Calculated properties

Within a calculation of effective masses (r2SCAN on HSE06's structure, without spin-orbit coupling), Ba₂WO₅ (space group Pnma, no. 62) is found to have an abs(E_c↑ − E_c↓) of 0.00 eV, an energy separation to the next conduction band at the CBM of 0.00 eV, a minimum VB1–VB2 splitting over states near the VBM of 0.00 eV, a lowest hole effective mass in any crystal direction of 3.84 m_0, a maximum eigenvalue of the hole effective-mass tensor of 8.80 m_0 and an absolute VBM offset between spin channels of 0.00 eV.